Cs4Br3F2 [#2] | rev-vdW-DF2 | theoretical density: 4.37 g/cc | decomposition energy (negative if stable): 113 meV atom⁻¹ | density of states at the Fermi level: 0.15 per eV per atom
SbAsO4 [#11] | r2SCAN+D4 | theoretical density: 4.88 g/cc | decomposition energy (negative if stable): 26 meV atom⁻¹
Li2BaAs2 [#139] | r2SCAN+rVV10 | theoretical density: 4.60 g/cc | cohesive energy (E_coh): 3.36 eV/atom
Cs2Ag3Cl [#164] | vdW-DF-cx | theoretical density: 5.04 g/cc | density of states at the Fermi level: 0.28 per eV per atom
RbSeO2F [#36] | r²SCAN | theoretical density: 3.89 g/cc | decomposition energy (negative if stable): 6 meV atom⁻¹ | cohesive energy (E_coh): 3.62 eV/atom
Y3Pd20Si6 [#225] | r²SCAN | theoretical density: 9.34 g/cc | decomposition energy (negative if stable): -36 meV atom⁻¹ | cohesive energy (E_coh): 5.05 eV/atom | density of states at the Fermi level: 0.37 per eV per atom
Tl2BiInS4 [#74] | r²SCAN | theoretical density: 7.00 g/cc | decomposition energy (negative if stable): 51 meV atom⁻¹ | cohesive energy (E_coh): 3.13 eV/atom
ScCo2Sn [Fm-3m] | r²SCAN | theoretical density: 7.78 g/cc | decomposition energy (negative if stable): -17 meV atom⁻¹ | cohesive energy (E_coh): 4.55 eV/atom | density of states at the Fermi level: 0.26 per eV per atom
BiNbO4 [C2/c] | r2SCAN+rVV10 | theoretical density: 7.77 g/cc | decomposition energy (negative if stable): 10 meV atom⁻¹ | cohesive energy (E_coh): 5.80 eV/atom; vs experiment: BiNbO4 (phase not stated): density = 7.297 g/cm³ (from XRD lattice parameters)
LiCrSe2 [#164] | r²SCAN | theoretical density: 4.88 g/cc | decomposition energy (negative if stable): -61 meV atom⁻¹ | cohesive energy (E_coh): 3.65 eV/atom
Sc6CoTe2 [#189] | r2SCAN+rVV10 | theoretical density: 5.03 g/cc | decomposition energy (negative if stable): -7 meV atom⁻¹ | cohesive energy (E_coh): 4.63 eV/atom | density of states at the Fermi level: 0.96 per eV per atom
ordered YHf0.5Zr0.5Sb [#115] | r²SCAN | theoretical density: 7.56 g/cc | decomposition energy (negative if stable): 41 meV atom⁻¹ | cohesive energy (E_coh): 5.13 eV/atom | density of states at the Fermi level: 0.72 per eV per atom
Ca3SbN [#194] | r²SCAN | theoretical density: 3.71 g/cc | decomposition energy (negative if stable): -126 meV atom⁻¹ | cohesive energy (E_coh): 4.01 eV/atom
CsBrF [#139] | r2SCAN+rVV10 | theoretical density: 4.31 g/cc | decomposition energy (negative if stable): -20 meV atom⁻¹ | cohesive energy (E_coh): 3.05 eV/atom
CaTaN2 [#166] | r²SCAN | theoretical density: 8.61 g/cc | decomposition energy (negative if stable): 16 meV atom⁻¹ | cohesive energy (E_coh): 6.34 eV/atom | density of states at the Fermi level: 0.31 per eV per atom
Ca2RhH6 [#164] | r²SCAN | theoretical density: 3.39 g/cc | decomposition energy (negative if stable): 85 meV atom⁻¹ | cohesive energy (E_coh): 3.19 eV/atom | density of states at the Fermi level: 0.22 per eV per atom